Cd2Sn3O8 [P4332]
functional: DFT-r2SCAN
hole effective mass in the heaviest direction: 7.01 mₑ
VB1–VB2 splitting at the VBM: 0.01 eV
closest approach in energy of the top valence band to the next lower band around the VBM: 0.00 eV
magnitude of the exchange splitting of the valence band edge: 0.00 eV